- PdTa2S6 [C2/m], Zr_Ta, 1 of 6 replaced: PET-OMAD-S (machine-learned potential) (remark: doubtful: it includes the strain energy of another functional's geometry) substitutional energy -0.8 eV
- osmium disilicide [Cmce], Mn_Os (site 2 of 2), 1 of 8 replaced: r²SCAN+rVV10 (remark: doubtful: it includes the strain energy of another functional's geometry) substitutional energy 0.8 eV